DFT results

1. hexagonal CaNi5 (space group P6/mmm, hexagonal), u: 6.9, double counting: fixed, kelvin: 600: PBEsol+DMFT at 600 K with U = 6.9 eV and a fixed double counting, paramagnetic PM-state E_gap (DMFT) 0.0 eV, effective mass enhancement from dynamical mean-field theory 1.8, DMFT-calculated electronic heat capacity coefficient per f.u. 39.1 mJ/(mol K²), maximum single-axis long-lived local moment of the paramagnetic phase from DMFT 0.3 μ_B, maximum DMFT instantaneous local moment √⟨m_z²⟩ 1.01 μ_B
2. orthorhombic CaB2C6 (space group Fmm2, orthorhombic): LDA atomic volume 11 Å^3/atom
3. monoclinic BiAs3Te6 (space group Cm, monoclinic): HSE06 calculated smallest valence-to-conduction band separation at the same k-point 0.86 eV
4. rhombohedral CsBaLa3Sb2Se3 (space group R3m, rhombohedral): HSE06 calculated smallest valence-to-conduction band separation at the same k-point 1.37 eV, calculated density 5.34 g/cc, energy relative to competing phases 43 meV per atom
5. monoclinic KRuO2 (space group C2/m, monoclinic): r2SCAN+rVV10 calculated energy band gap 0.0 eV
6. cubic XeKr (space group Fm-3m, cubic): PBE formation energy from the elements 0.0 eV per atom
7. tetragonal K2HgO2 (space group I4/mmm, tetragonal), NM calculation: PBE calculated density 4.59 g/cc, atomization energy per atom 2.72 eV per atom
8. rhombohedral Li6TeO6 (space group R-3, rhombohedral): r2SCAN calculated energy band gap 3.9 eV
9. MnPO4 (space group I-4): r2SCAN+U atomic volume 13 Å^3/atom
10. monoclinic RbAgF5 (space group P21, monoclinic): r2SCAN+rVV10 calculated smallest valence-to-conduction band separation at the same k-point 1.00 eV
11. monoclinic BiUO4 (space group C2/c, monoclinic): r2SCAN atomic volume 14 Å^3/atom
12. tetragonal LuAgOSe (space group P4bm, tetragonal): r2SCAN+D4 net magnetization 0.0 μB per atom
13. rhombohedral CePt5Pb (space group R-3, rhombohedral): r2SCAN largest atom-resolved magnetic moment 0.91 μ_B, net magnetization 0.00 T, abs((N_↑ − N_↓)/(N_↑ + N_↓)) at EF 0.0 %
14. MnFeBO4 (space group Pnma): HSE06 net magnetization 0.0 μB per atom
15. rhombohedral Ti2B2C (space group R-3m, rhombohedral): PBE calculated energy band gap 0.0 eV
16. monoclinic Rb2Na9LiO6 (space group Pm, monoclinic): r2SCAN calculated density 2.99 g/cc, energy relative to competing phases 30 meV per atom, atomization energy per atom 2.99 eV per atom